CCSD(T)//ωB97X-D3(BJ) gives electron-impact ion-pair formation from gas-phase CFBrI giving CBrI⁺ and F⁻ (remark: not checked against measurements) a thermochemical threshold at 0 K of 9.29 eV.
B2GP-PLYP-D3(BJ)//ωB97X-D3(BJ) predicts that the gas-phase dissociative electron attachment e⁻ + AlMe2(CF3) → AlMe2 + CF3⁻ (remark: not checked against measurements) has a thermochemical threshold at 0 K of 1.83 eV.
r2SCAN-D4//ωB97X-D3(BJ) gives the gas-phase dissociative ionization e⁻ + SiH(NEt2) → Si(NEt2)⁺ + H + 2 e⁻ (remark: not checked against measurements) a thermochemical threshold at 0 K of 9.26 eV.
B2GP-PLYP-D3(BJ)//ωB97X-D3(BJ) predicts that the gas-phase dissociative electron attachment e⁻ + SnCl3(OMe) → SnCl3⁻ + OCH3 (remark: not checked against measurements) has a thermochemical threshold at 0 K of -1.06 eV.
ωB97M-V//ωB97X-D3(BJ) predicts that the gas-phase dissociative electron attachment e⁻ + Zn(allyl)Cl → Zn(allyl)⁻ + Cl (remark: not checked against measurements) has a thermochemical threshold at 0 K of 3.39 eV.
CCSD(T)//ωB97X-D3(BJ) gives the gas-phase dissociative electron attachment e⁻ + AlMeI2 → AlMeI + I⁻ (remark: not checked against measurements) a thermochemical threshold at 0 K of 0.58 eV.
PBE0-D3(BJ)//ωB97X-D3(BJ) gives the gas-phase dissociative ionization e⁻ + AlMe(NH2)2 → Al(NH2)2 + CH3⁺ + 2 e⁻ (remark: not checked against measurements) a thermochemical threshold at 0 K of 13.48 eV.
B2GP-PLYP-D3(BJ)//ωB97X-D3(BJ) predicts that electron-impact cracking of SiHCl2I gas to SiHClI⁺ + Cl + 2e⁻ (remark: not checked against measurements) has a thermochemical threshold at 0 K of 12.04 eV.